Computed values

Within r²SCAN, Co3Mn in I4/mmm is found to have a volume of 11.5 Å³/atom.

Within r²SCAN, Ni3MgO7 in R-3 (temperature: 300) is found to have a lattice thermal conductivity along c at 300 K by the Boltzmann equation in r2SCAN of 6.70 W/(m K).

Within r²SCAN, the (01-12) surface of Ta3N in R-3c is found to have a surface energy of 2.69 J/m2.

Within r²SCAN+rVV10, Sm2Hg2W3O16S in P1 is found to have a volume of 15.4 Å³/atom.

Within r²SCAN, Al2MoHf3 in P-3m1 is found to have a volume of 18.5 Å³/atom.

Within r²SCAN+rVV10, the (111) surface of CdIn5S8 in F-43m is found to have a surface energy of 0.28 J/m2.

Within r²SCAN+rVV10, Ru3LaC in Pm-3m is found to have a net moment of 0.00 μB/atom.

Within phonons at Γ and the response to a field (r²SCAN+rVV10), KGeSb in Pnma is found to have a static permittivity, as AMSET was given it of 8.9 and a polar phonon's effective energy of 13 meV.

Within r²SCAN+rVV10, NbS3Cl in P2/m (no spin) is found to have an energy of formation of -0.98 eV/atom.

V4Ta2O9 in P-3c1 (temperature: 300) was studied in r²SCAN (remark: without scattering by spins), where its lattice thermal conductivity in its best direction at 300 K by the Boltzmann equation in r2SCAN equals 13.45 W/(m K), its mean lattice thermal conductivity with one isotope of each element at 300 K by the Boltzmann equation in r2SCAN equals 12.34 W/(m K), its lattice thermal conductivity along a at 300 K by the Boltzmann equation in r2SCAN equals 11.71 W/(m K), its lattice thermal conductivity along b at 300 K by the Boltzmann equation in r2SCAN equals 11.71 W/(m K) and its lattice thermal conductivity along c at 300 K by the Boltzmann equation in r2SCAN equals 13.45 W/(m K).

Within r²SCAN, Ti5Mg2N7 in C2/m is found to have a contrast of the reflectance between polarisations at 633 nm of 17 points, a mean ε2 of the transitions between bands from 800 to 2500 nm of 14.9, a mean absorption of a small sphere in water from 700 to 1350 nm of 19.9 μm² per μm³ and a mean absorption of a small sphere in water from 400 to 700 nm of 14.3 μm² per μm³.

Within r²SCAN, the (100) surface of rock-salt BaO in Fm-3m is found to have a surface energy of 0.39 J/m2.

Within r²SCAN, Nb5Ti3Ba2O12 in P4mm is found to have a root-mean-square Fermi velocity of 2.79 10⁵ m/s, a plasma frequency along a of 2.47 eV, a plasma frequency along b of 2.47 eV and a plasma frequency along c of 1.41 eV.

Mo2OsTe4 in P-1 was studied in r²SCAN+rVV10, where its volume equals 25.4 Å³/atom.

In3Ga3TeSe5Cl6 in P-1 was studied in HSE, where its volume equals 30.8 Å³/atom.

Within r²SCAN+rVV10, Sn2LiNaBr3Cl3 in R3 is found to have a shear modulus of 5 GPa and a Young's modulus of 13 GPa.